Simulation summary

Within HSE06, CsRbPtC2 in P3m1 is found to have a calculated minimum direct energy gap of 1.936 eV.
Within PBEsol, monoclinic ordered Zr0.5Ti0.5O2 in Cm is found to have an enthalpy of mixing ΔH_mix from the C2/m end members TiO2 and ZrO2 of 27.80 meV per atom.
Within AM05, a neutral C interstitial in Sc3O in P63/mcm (24-atom cell) is found to have a DOS near EF (about ±0.4 eV) of 1.050 states/eV per atom.
Within HSE12, a (11-20) slab of hexagonal Ag2Ba in P6/mmm (9.6 Å thick film) (remark: doubtful) is found to have a DOS near EF (about ±0.2 eV) of 0.399 states/eV per atom.
Within HSE06, a (11-20) slab of rhombohedral Sr2SbBr in R-3m (4.7 Å thick film) is found to have a calculated electronic band gap of 1.7 eV.
monoclinic Al6CuNi2Rh3 in C2/m was studied in r²SCAN, where its V/N equals 13 A^3/atom.
Neutral C at an interstitial site (C_{i}) in orthorhombic RhIrSr6 in Amm2 (periodic cell with 24 atoms) was studied in HSE06, where its DOS near EF (about ±0.4 eV) equals 0.539 states/eV per atom.
Within PBEsol, a (010) slab of orthorhombic ordered Ga0.5Al0.5N in Pna21 (9.4 Å thick film) is found to have a surface energy of 2.1 J m-2.
Within r²SCAN, trigonal HfSc3C2S2 in P3m1 is found to have a length of lattice vector a of 3.428 angstrom and a cell parameter along the c axis of 11.95 angstrom.
Within MACE-MPA-0 (machine-learned potential), a neutral As-on-In antisite in In2GaBAs4 in Pmm2 (32-atom cell, from the pure elements) is found to have a defect formation energy of 0.9 eV.
A Pb-for-In substitution (Pb_{In}) (site 2 of 2) in triclinic In4Pd5Pt4 in P-1 (1 in every 8 substituted) was studied in PBEsol, where its DOS near EF (about ±0.4 eV) equals 0.458 states/eV per atom.
Within r2SCAN-L, F substituting for O (2-fold site) in Bi2WO6 in P42/mnm (1 in 24) is found to have a calculated maximum bandgap in the neighbourhood of the Fermi energy of 1.945 eV and a calculated HOMO-LUMO gap of 0.000 eV.
Within PBEsol, tetragonal PbLiTeF in P4/nmm is found to have a calculated electronic band gap of 1.0 eV.
A (010) slab of monoclinic Sr5N2S2 in C2/m (9.7 Å thick film) was studied in HISS, where its VBM depth below vacuum equals 3.6 eV.
Within LDA, a neutral missing Ba atom (v_{Ba}) in rhombohedral SnPd6Ba2P in R-3m (periodic cell with 30 atoms) (remark: doubtful: the average over energy may be far from the value at the Fermi level itself, and can even change the other way) is found to have a DOS near EF (about ±0.4 eV) of 0.391 states/eV per atom.
Within r²SCAN, neutral O at an interstitial site (O_{i}) in trigonal Zr2HfC2N in P3m1 (periodic cell with 24 atoms) is found to have a largest displacement of a host atom of 0.282 angstrom.
The (11-20) surface of MgSnO3 in R3c (5.3 Å film) was studied in HSEsol, where its CBM depth below vacuum equals 4.5 eV.
Within HSE06, orthorhombic ordered Mg0.5Hg0.5S in Pna21 is found to have a V/N of 24 A^3/atom.
A sheet of hexagonal PtTe2 in P63mc (layer count 1) was studied in LDA (remark: doubtful: it includes the strain energy of another functional's geometry), where its ΔHf equals -0.3 eV/atom.
The (100) surface of Ag2GaBO4 in I-4 (7.3 Å film) was studied in HSE06, where its VBM depth below vacuum equals 6.1 eV.
A (001) slab of tetragonal Ti2As in I4/mmm (7.0 Å thick film) was studied in PBEsol, where its DOS near EF (about ±0.2 eV) equals 1.291 states/eV per atom.
Within r²SCAN, orthorhombic ordered GaP0.75As0.25 in P2221 is found to have a calculated maximum bandgap in the neighbourhood of the Fermi energy of 1.715 eV and a calculated HOMO-LUMO gap of 1.715 eV. In experiments on GaP0.75As0.25 (alloy, F-43m), the band gap is 2.12 eV (300 K, indirect, single-crystal epitaxial film, optical measurement).
Within PBEsol, a (110) slab of orthorhombic Zn2Fe in Cmcm (10.2 Å thick film) is found to have a DOS near EF (about ±0.2 eV) of 0.471 states/eV per atom and a largest atomic spin magnetic moment of 2.413 Bohr magnetons.
A Ni-for-Co substitution (Ni_{Co}) in cubic CoU in I213 (1 in every 16 substituted) was studied in r²SCAN, where its length of lattice vector a equals 6.263 angstrom, its average bond length at the dopant site (11 nearest neighbors) equals 2.749 angstrom and its ΔV_atom/V_atom equals 0.142 %.